Calculated properties

the reaction H2O2* → 2 OH* on Ir(111) precovered with 7.8 CO per nm², 1.03 nm² cell by RPBE//rev-vdW-DF2 (remark: the layer rearranges into a higher form than its reference, and a lower one may exist; any barrier to entering the layer is left out) → transition-state energy relative to the gas-phase reactant 0.70 eV
P/Pd(111) (single adatom) by transition-state theory on PBEsol (remark: the same calculation in r2SCAN+rVV10 missed its lab check on barriers) → jump rate per path along the easiest diffusion direction at 25 °C 7.4e+07 s⁻¹, jump rate per path along the easiest diffusion direction at 100 °C 7.2e+08 s⁻¹, jump rate per path along the easiest diffusion direction at 250 °C 9.6e+09 s⁻¹, jump rate per path along the easiest diffusion direction at 400 °C 4.1e+10 s⁻¹
CH3C(O)CHC(CH2)O* → CH3CCHC(CH2)O* + O*, Al/Cu-terminated θ-CuAl2(101) by r2SCAN+rVV10//rev-vdW-DF2 (remark: the same calculation in rev-vdW-DF2 missed its lab check) → intrinsic activation energy of the surface step, from the adsorbed reactant 0.48 eV
Si(110), with one H on each top Si atom, etch step (*Si)(*SiH)2Si• + CH3Cl(g) → (*Si)(*SiH)2SiCl + CH3(g) (the dangling bond taking Cl from CH3Cl), 1.25 nm² cell by r2SCAN+rVV10 → barrier ZPE correction (referenced to the adsorbed initial state) -0.06 eV, zero-point energy difference, transition state minus isolated reactants -0.05 eV, zero-point energy correction to the adsorption energy prior to reaction 0.01 eV, ΔZPE of reaction (isolated reactants to isolated products) -0.17 eV
hydroxylated α-Al2O3(0001) termination with 15.3 μ-OH/nm², surface O atom (bonded to H and 2 Al, and to Al of the adsorbate; level with the adsorbate-free surface's top heavy atom; one of 2 alike) beside the adsorbed product of the step O-H* + Al(OiPr)3 → O-Al(OiPr)2* + iPrOH, coverage = 0.73/nm2 by HSE06 ΔSCF on r2SCAN+rVV10 geometries (remark: its lab check passed, but had no case like this; the product may have lower forms) → O 1s core-level binding energy (CLBE, from the surface's pre-adsorption vacuum level, aligned to one measured peak) 536.24 eV, O 1s relative binding energy (substrate line set to zero) 2.08 eV
H3PO4-assisted hydrolysis of the Si-O bond of SiF3-OH in aqueous solution, 3 additional explicit water molecules, 1 M etchant, associative mechanism by PBE0-D3(BJ)/SMD//B3LYP-D4 (remark: this method missed its lab check; in ωB97M-V/SMD it lies below a neighboring minimum, so is no barrier from that side; a structure keeps a stray imaginary mode) → ΔG(TS3, H transfer) vs. separated reactants at 25 °C 11.7 kJ mol⁻¹
MoI4 adsorbed on Mo(110) with an Si precoverage of 10.7 nm⁻², 1.12 nm² surface supercell by RPBE//rev-vdW-DF2 (remark: the same calculation in rev-vdW-DF2 missed its lab check on clean surfaces; an adsorbed state may be short-lived) → E_ads (negative if bound) -1.28 eV
loss of one H atom from adsorbed SiH4 to the Ru(10-15) surface, leaving SiH3* and H*, at a silicon precoverage of 5.9 atoms per nm², 1.35 nm² surface supercell by harmonic transition-state theory on optB88-vdW//rev-vdW-DF2 (remark: the same calculation in rev-vdW-DF2 missed its lab check on clean surfaces' barriers; it may split as it lands; no saddle was found on the path) → log10 k_f(200 °C) in s⁻¹ 12.6, log10 k_f(300 °C) in s⁻¹ 12.7, log10 k_f(400 °C) in s⁻¹ 12.8
pristine Si0.5Ge0.5(100) with buckled dimers in a p(2×2) arrangement, O atom (bonded to O, and to Si of the surface) of intact adsorbed O2, coverage = 0.82/nm2 by PBEsol ΔSCF on r2SCAN+rVV10 geometries (remark: not checked against measurements; one random arrangement of the alloy; at best metastable, as a reacted form is lower; less sure, as electrons probably drifted into a level that the hole pulls down) → O 1s core-level shift with respect to O bound to 2 H atoms in gaseous H2O -3.38 eV
hydroxylated monoclinic HfO2(001), with 7.6 bridging OH per nm², Mo atom (in MoO2; bonded to 2 O, and to 3 O of the surface) of the adsorbed product of the step O-H* + O-MoO2Cl* → (O)2MoO2* + HCl (earlier: MoO2Cl2 binds at O-H and loses Cl as HCl), coverage 0.95 per nm² by r2SCAN+rVV10 (remark: the product may have lower forms) → smallest bonded Mo–O distance 1.68 Å, maximum Mo–O bond length 1.79 Å, distance from Mo to the nearest surface O atom 1.92 Å, d_max(Mo–O_surf) 2.00 Å, height above the topmost non-hydrogen atom of the adsorbate-free surface 0.7 Å
hydroxylated m-ZrO2(001) at a bridging OH coverage of 7.5 nm⁻², Hf atom (in C6H18HfN3; bonded to 3 N, and to 3 O of the surface) of the adsorbed product of the step O-H* + Hf(NMe2)4 → O-Hf(NMe2)3* + HNMe2, coverage = 0.93/nm2 by PBEsol ΔSCF on r2SCAN+rVV10 geometries (remark: its lab check passed, but had no case like this; its calibration, in a metal, may not carry over; the product may have lower forms; less sure for a transition metal in a compound) → Hf 4f7/2 core-level binding energy (CLBE, from the surface's pre-adsorption vacuum level, aligned to one measured peak) 20.08 eV
β-Ga2O3 (C2/m), N on O's site next to Sn on Ga's site, charge +1, spin 1/2, on the Ga site with 6 O at a mean 2.00 Å and the O site with 3 Ga at a mean 1.87 Å, about Cs symmetry, nucleus: Ga with 6 O at 1.93 to 2.09 Å, 3.42 Å from the atom with the most spin by HSE (remark: the isotropic part lacks core polarization) → smallest-magnitude principal value of the ⁶⁹Ga hyperfine tensor -4.60 MHz, ⁶⁹Ga A-tensor eigenvalue of intermediate magnitude -5.74 MHz, ⁶⁹Ga principal hyperfine coupling constant (largest in magnitude) -5.75 MHz
reaction Co(tmeda)Cl2* → CoCl2* + tmeda* on Si-terminated CoSi2(111) precovered with 8.1 H per nm², 1.49 nm² cell, tmeda: tetramethylethylenediamine by optB88-vdW//rev-vdW-DF2 (remark: the same calculation in rev-vdW-DF2 missed its lab check on clean surfaces' barriers; an adsorbed state may be short-lived; it may split as it lands; the layer has a lower arrangement that the search missed) → intrinsic activation energy of the surface step, from the adsorbed reactant 0.67 eV
4H-SiC (P63mc), Sc on Si's site next to interstitial F, 4H polytype, charge +1, spin 1/2, on the quasi-cubic site of Si, about Cs symmetry, nucleus: Si with 4 C at 1.87 to 1.89 Å, 1.87 Å from the atom with the most spin, mean of 2 alike by HSE (remark: the isotropic part lacks core polarization) → isotropic hyperfine interaction with the ²⁹Si nucleus 26.6 MHz, axial component b of the ²⁹Si hyperfine tensor (A∥ = a + 2b) -0.44 MHz
reaction Ni(CH2CHCH2)(Cp)* → Ni(CH2CHCH)(Cp)* + H* on Ni/Si-terminated NiSi(111) precovered with 1.9 (Cp) per nm², 1.54 nm² surface supercell by harmonic transition-state theory on r2SCAN+rVV10//rev-vdW-DF2 (remark: the same calculation in rev-vdW-DF2 missed its lab check on clean surfaces' barriers; may be too fast, as any rise to the separated fragments isn't counted) → log10 k_f(200 °C) in s⁻¹ 5.5, log10 k_f(300 °C) in s⁻¹ 6.8, log10 k_f(400 °C) in s⁻¹ 7.7, common logarithm of the reaction probability per surface collision from the gas phase at 300 °C, layer blocking not included 0.0
α-cristobalite SiO2(101) at a hydroxyl coverage of 4.9 nm⁻² (one OH per silanol Si), reaction O-SiH(NMe2)2* + H2O → O-Si(NMe2)2(OH)* + H2 (co-reactant's ligand exchange; following O-H* + SiH(NMe2)3 → O-SiH(NMe2)2* + HNMe2; the grafted Si is bonded to one O of the surface), 1.63 nm² surface cell by transition-state theory on HSE06-D3(BJ)//r2SCAN+rVV10 with a CCSD(T) cluster correction (remark: r2SCAN+rVV10 missed its lab check on barriers; a higher saddle may lie on the way) → decadic logarithm of the unimolecular rate constant (s⁻¹) for reaction of the adsorbed complex at 300 °C -4.6, decadic logarithm of the unimolecular rate constant (s⁻¹) for reaction of the adsorbed complex at 400 °C -2.2
NbAl3 (I4/mmm), rhodium diffusion by exchange with a vacancy, Al-site substitutional–vacancy pair, vacancy also on the Al site by optB86b-vdW on r2SCAN geometries (remark: the same calculation in r2SCAN missed its lab check) → activation energy of diffusion at a fixed vacancy concentration 1.90 eV
alpha-SnO (P4/nmm), yttrium-yttrium pair (Y_Sn–Y_Sn), charge +2, atom: Y with 5 O at 2.12 to 2.25 Å, part of the defect by r²SCAN → ground-state partial charge on yttrium from Bader analysis 2.18 e
monolayer hexagonal BN, reaction ZnEt2 → ZnEt* + Et* (dissociative adsorption), 1.35 nm² surface cell by r2SCAN+rVV10 → ZPVE correction to ΔE‡ referenced to the adsorbed reactants -0.02 eV, zero-point correction to E_TS − E(separated reactants) 0.00 eV, ZPE correction to the pre-reaction adsorption energy 0.02 eV, zero-point-energy change from the separated reactants to the product 0.03 eV
wurtzite AlN, gallium-vacancy pair (Ga_Al–Va_N), spin state with total moment 1 μB for defect charge +2 and 0 μB for defect charge +1 by DD-r2SCAN (remark: such values missed their lab check) → ΔE_rel at q = +2, initial geometry q = +1 1.12 eV, electron–phonon coupling strength (Huang–Rhys factor) in charge state +2, from the geometry of charge state +1 36, effective mode energy in charge state +2, one-dimensional +2/+1 configuration coordinate 27 meV, ΔE_rel at q = +1, initial geometry q = +2 1.24 eV, electron–phonon coupling strength (Huang–Rhys factor) in charge state +1, from the geometry of charge state +2 33, effective mode energy in charge state +1, one-dimensional +2/+1 configuration coordinate 33 meV
the reaction Si2H6* → 2 SiH3* on Si-terminated NiSi2(111) precovered with 1.7 PF3 per nm², 1.15 nm² cell by r2SCAN+rVV10//rev-vdW-DF2 (remark: the same calculation in rev-vdW-DF2 missed its lab check on clean surfaces' barriers; an adsorbed state may be short-lived; only an estimate, as no saddle converged) → reverse reaction barrier with respect to separately adsorbed products 2.06 eV
reaction Rh(Cp)* → Rh(cyclo[CCHCHCHCH])* + H* on Rh(100) by harmonic transition-state theory on r2SCAN+rVV10//rev-vdW-DF2 (remark: the same calculation in rev-vdW-DF2 missed its lab check on barriers; an adsorbate's ring lies on the surface, and has nearly left its metal) → log₁₀(k_−1/s⁻¹), reverse step, per site with θ = 1 for each reacting adsorbate, T = 300 °C 3.9
zircon-type ZrSiO4, vacant silicon site, total spin moment of 1 μB in the -1 charge state and 0 μB in the -2 charge state, with a metastable structure in the -2 charge state by HISS (remark: one charge is never the lowest (negative U); this method missed its lab check) → (-1/-2) level relative to the valence band maximum 4.48 eV, (-1/-2) level's depth below the conduction band minimum 2.93 eV
coherent, periodic (111) multilayer of perovskite-phase BaTiO3 and CaTiO3, 2 and 2 cation planes in turn, stress-free, space group R3, pseudocubic axes a ≤ b ≤ c, single domain at 0 K and fixed strain by DFT-LDA (remark: the same calculation in r2SCAN+rVV10 missed its lab check; the cell is polar, so this may be a frozen ferroelectric's response) → smallest principal static dielectric constant ε_s,min 63.3, intermediate principal static relative permittivity 84.8, largest principal static dielectric constant 84.8